{"compound": "CuBiOTe", "space_group": "P4/nmm, tetragonal", "method": "PBE+D3(BJ)", "DOS near EF (about ±0.4 eV) [states/eV per atom]": 0.144}
{"compound": "ZrSnGe2O8", "space_group": "P-1", "method": "MACE-MPA-0 (machine-learned potential)", "bulk modulus B0 [GPa]": 211}
{"compound": "ordered In0.5Al0.5P", "space_group": "P3m1, trigonal", "system": "neutral vacancy on the In sublattice, periodic cell with 36 atoms", "method": "DFT (PBEsol)", "mean radial displacement of the defect's first coordination shell (positive outward) [Å]": -0.345, "largest host-atom relaxation distance [Å]": 0.434}
{"compound": "Mg5Zn3S6SeTe", "space_group": "Cm, monoclinic", "method": "SevenNet-l3i5+D3(BJ) (machine-learned potential)", "shear modulus (VRH average) [GPa]": 17.00, "E_Hill [GPa]": 46.54, "highest Γ-point phonon frequency of the simulation cell [cm^-1]": 383.5, "ΔE_mix vs. Cm Zn8S6SeTe and Cm Mg8S6SeTe [meV per atom]": 8.196, "Poisson's ratio (Hill)": 0.369, "longitudinal wave velocity of the polycrystalline aggregate [km s⁻¹]": 5.000}